DFT-PBE predicts that a SnLi(110) slab (space group P2/m) (5.4 Å thick film) (remark: doubtful) has a density of states within about 0.2 eV of the Fermi level of 0.401 states/eV per atom.
DFT (LDA) gives a PbGeCSi(11-20) slab (space group R3m) (7.6 Å thick film) (remark: doubtful) a density of states within about 0.2 eV of the Fermi level of 0.157 states/eV per atom.
rev-vdW-DF2 gives a sheet of TiPtSe2Te2 (space group Pm) (2 layers) a density of states within about 0.2 eV of the Fermi level of 0.261 states/eV per atom.
DFT-PBEsol predicts that a MoTiSi2(100) slab (space group Pmn2_1) (7.9 Å thick film) has a density of states within about 0.2 eV of the Fermi level of 0.724 states/eV per atom.
DFT-PBEsol predicts that ordered Hf0.8Ti0.2C (space group C2/m) has a density of states within about 0.2 eV of the Fermi level of 0.143 states/eV per atom.
DFT-PBEsol predicts that the (100) surface of TiVGe2Si2 (space group C2) (6.2 Å film) has a density of states within about 0.2 eV of the Fermi level of 0.697 states/eV per atom.
DFT-PBEsol predicts that a TiHfGe2Si2(110) slab (space group F222) (4.3 Å thick film) has a density of states within about 0.2 eV of the Fermi level of 0.518 states/eV per atom.
DFT-PBE gives Ag3Pt (space group Pm-3m) a density of states within about 0.2 eV of the Fermi level of 0.289 states/eV per atom and a mean Fermi velocity of 8.425 10⁵ m/s.
vdW-DF-cx predicts that an ultrathin sheet of WTaS4 (space group Cm) (2-layer slab) has a density of states within about 0.2 eV of the Fermi level of 0.304 states/eV per atom.
Experimentally, Fe (Im-3m) has an ordered moment of 2.18 μB (for Fe, net of 3d and 4s parts, neutron diffraction). DFT-r2SCAN predicts that bcc Fe (space group Im-3m) has a density of states within about 0.2 eV of the Fermi level of 0.698 states/eV per atom, a mean Fermi velocity of 4.583 10⁵ m/s, a spin polarisation near the Fermi level of -65.02 % and a largest spin moment on one atom of 2.759 μB.
optB86b-vdW gives the (001) surface of Nb (space group Im-3m) (6.6 Å film) a density of states within about 0.2 eV of the Fermi level of 1.803 states/eV per atom.
RPBE predicts that Cu2AgCo2 (space group C2/m) has a density of states within about 0.2 eV of the Fermi level of 0.941 states/eV per atom, a spin polarisation near the Fermi level of -67.51 % and a largest spin moment on one atom of 1.665 μB.